Crystal	Symmetry	Case	Functional	Remark	Result
hexagonal SiC (carborundum)	No. 186	(01-12) slab, 4H polytype, 16.5 Å slab, relaxed in the 1×1 cell, a cut that shares one atomic plane's atoms between the two sides, with C outermost on both sides, on one of the slab's two faces, for the Si atom 1.01 Å below the outermost atom	r²SCAN	may depend on the slab's thickness	minimum Si–C separation (smallest of its 2 different values) 1.872 Å; nearest-neighbor Si–C distance (larger of 2 distinct values) 1.893 Å; atomic magnetic moment (the lower of its 2 distinct values) 0.00 μB; atomic magnetic moment (the higher of its 2 distinct values) 0.27 μB
C	Fd-3m	Cl on C's site, charge 0, spin 3/2, about C2v symmetry, nucleus: C with 3 C at 1.47 to 1.51 Å and 1 Cl at 1.73 Å, 3.03 Å from the atom with the most spin, mean of 2 alike	PBEsol on HSE06 geometries	the ground state is unsure	¹³C isotropic hyperfine parameter a_iso 38.3 MHz; ¹³C anisotropic hyperfine parameter b (A∥ = a + 2b) 10.7 MHz; N↑ − N↓ in the atom's Voronoi cell 0.267 electrons
a-HfO2 with an OH site density of 6.7 sites/nm²	-	reaction OH* + BuSH → SBu* + H2O (BuSH = butanethiol), 1.19 nm² cell, gas at 10 Pa	transition-state theory on ωB97M-V//r2SCAN+rVV10	r2SCAN+rVV10 missed its lab check on sticking probabilities; a lower path may exist; one patch of a glass that a learned potential made; with estimated vibrations	log10 k_fwd (k_fwd in s⁻¹, adsorbed reactant) at 250 °C 7.1
h-BN	P63/mmc	Sr on B's site	DD-RSH-CAM	this method missed its lab check	highest stable defect charge state 1 e; lowest stable charge state -1 e